Formula	Symmetry	Functional	Result
Mg7Ni16GaO32	I-42m	r2SCAN+U	formation energy per atom -1.5 eV/atom
Mg2NF	I41/amd	DFT-HSE06	calculated band gap E_g 3.6 eV
As2TeSe2	C2/m	an optimally tuned hybrid (PBE-based)	tuned fraction of short-range exact exchange 19.5 %; spatial spread of the Wannier orbital on which the hybrid functional is tuned 4.27 Å²
ZrPd7As2	I4/mmm	DFT-r2SCAN	formation energy per atom -0.6 eV/atom